Ca2Ti2SnSiO10 (C2); HSE06+BSE; ground-state direct-exciton binding energy: 0.761 eV; optical gap (lowest bright exciton): 3.662 eV; refractive index at 589 nm including excitonic effects: 2.213
Cd2ZnO3 (cadmium zinc oxide) (Cc), at 10 GPa; GGA-PBEsol; calculated E_gap: 0.00 eV
SiTeY2 (P4/mmm); PET-OMAD-S (machine-learned potential); bulk modulus B0: 65 GPa
intermetallic Sc9Ni2Pd (Immm); r²SCAN; volume: 20.4 Å3/atom
ZrO2 (R-3m); HSE06+D3(BJ); calculated E_gap: 5.51 eV [expt.: ZrO2 (phase not stated): band gap 5.8 eV (gate oxide)]
intermetallic Ca4Zn (I4/m); GGA-PBEsol; ΔHf: -0.08 eV atom⁻¹
SrYScTe4 (P2/m), +1.6% biaxial strain in the (001) plane; HSE; lowest optical-branch frequency at the BZ center (negative for an imaginary mode): 47.61 cm^-1
intermetallic Hf2Pt2ZnHg (C2/m); TM; calculated E_gap: 0.00 eV